Na$_{2}$Rh$_{2}$GeO$_{6}$ (C2/m, no. 12) | r2SCAN shifted to the HSE06 gap | index of refraction at 589 nm for light polarized perpendicular to the ab-plane 1.94 | RI at 589 nm (along b) 2.24 | RI at 589 nm (along a) 2.26
MoCr (Pm-3m) | r2SCAN | bulk modulus K 225 GPa
K$_{4}$PbF$_{6}$ (R-3c, no. 167) | r2SCAN | energy offset between the first and second valence bands 0.00 eV
CeTh2N4 (Pbam) | r2SCAN | number of electrons in occupied 5d states per Ce atom 1.7 | centroid of the occupied Ce 5d PDOS (E$_{VBM}$ = 0) -2.39 eV | number of electrons in occupied 4f states per Ce atom 1.0 | centroid of the occupied Ce 4f PDOS (E$_{VBM}$ = 0) -0.99 eV | number of electrons in occupied 6d states per Th atom 1.8 | centroid of the occupied Th 6d PDOS (E$_{VBM}$ = 0) -2.50 eV
RhIrPt$_{6}$ (P4/mmm, no. 123) | r2SCAN | average QTAIM atomic volume of Rh 13.5 Å³ | average QTAIM atomic volume of Ir 14.8 Å³ | average QTAIM atomic volume of Pt 15.2 Å³
Li$_{2}$YPuS$_{4}$ (P2/m, no. 10) | r2SCAN | principal EFG component V$_{zz}$ at the Y site 1.37 ×10²¹ V/m² | (V$_{xx}$ − V$_{yy}$)/V$_{zz}$ at the Y site 0.15
BaSrNiF$_{6}$ (P-31c, no. 163) | r2SCAN+U | Ni–F nearest-neighbor distance 2.02 angstrom | Sr–F nearest-neighbor distance 2.40 angstrom | Ba–F nearest-neighbor distance 2.61 angstrom
C$_{8}$H$_{11}$N$_{4}$NaO$_{8}$ (P-1, no. 2) | r2SCAN+rVV10 | energy offset between the first and second valence bands 0.07 eV
MnPd6As (P4/mmm) | r2SCAN | DOS at E$_{F}$ 0.59 per eV per atom
Ti3Ta3Ir2 (R32) | r2SCAN | imaginary part of the interband dielectric function at 3 eV 15 | imaginary part of the interband dielectric function at 5 eV 13
Ra4LaMn3O12 (R-3m) | r2SCAN+U | total magnetic moment per atom 0.4 μB/atom
Ba$_{3}$SrPtBi$_{2}$ (Immm, no. 71) | r2SCAN+rVV10 | ΔE$_{hull}$ 103 meV per atom | cohesive energy 3.82 eV/atom | calculated density 6.29 g/cm^3 | E$_{form}$ (SOC) -0.950 eV/atom